Compound, Space group, Theory, Theoretical band gap Eg [eV]
ordered SnS₁.₅Se₀.₅, No. 156, HSE06@PBE, 1.19